DFT results

AsF4 (space group #1) by HSE06+D3(BJ) -> calculated lowest direct bandgap 7.102 eV
ordered FrNa3Te1.5Se0.5 (space group #42) by PBEsol -> hole eff. mass (directional harmonic avg.) 1.297 mₑ, modulus of rigidity (Hill average) 6.03 GPa, modulus of elasticity (Hill average) 16.03 GPa, isotropic Poisson ratio (VRH) 0.330, polycrystalline longitudinal elastic wave velocity vl 2.473 km/s
SrCaIr2Fe2Sn4 (space group C222) by PBEsol+DMFT (remark: not the ground state) -> calculated energy gap 0.00 eV
Sr2YAuO6 (space group #225) by PBEsol (remark: doubtful) -> hole eff. mass (directional harmonic avg.) 2.073 mₑ
rock-salt MgSe (space group Fm-3m) by HSE06 -> volume per atom 20.3 Å³ per atom
TaMoSe2Te2 (space group P3m1), -0.8% biaxial strain in the (0001) plane by r2SCAN+rVV10 -> volume per atom 23.7 Å³ per atom
Pd5Li (space group #65) by r2SCAN -> density of states within about 0.2 eV of the Fermi energy 1.093 states/eV per atom
HfZr2Pt3Ga3 (space group #38) by r2SCAN -> volumetric mass density 12.19 g/cm^3, nearest-neighbor distance averaged over all atoms 2.684 Å, a-axis length 3.583 Å, unit-cell edge length b 12.31 Å, length of lattice vector c 7.141 Å, average distance from the Ga site to its 4 nearest neighbors 2.627 Å